First-principles data

At the PBEsol level, rhombohedral CaSnNP in R3m shows a theoretical bandgap of 0.0 eV.